L12 Al3Sc Σ5 (210)[001] symmetric tilt boundary with Mo replacing Sc, 0.89 solute atoms per nm² | r2SCAN (remark: not checked against measurements) | segregation energy relative to the equivalent site in bulk Al3Sc (negative if bound), most stable site: -0.42 eV